Q: What does DFT (r2SCAN) give for ScIrSi3 (scandium iridium silicide) (space group I4mm, no. 107)?
A: The rigidity modulus is 47.4 GPa, the modulus of elasticity in tension is 128 GPa, the lateral contraction ratio ν is 0.35, the mass density is 6.60 g/cc, the K is 136 GPa and the A^U is 0.20.

Task: estimate the r²SCAN+rVV10 shifted to the HSE06 gap result for Rb2Ca2BiAs (rubidium calcium bismuth arsenide) (space group P4mm, no. 99).
Answer: n⊥c (λ = 589 nm) 2.98 and index of refraction for c-polarized light (589 nm) 3.08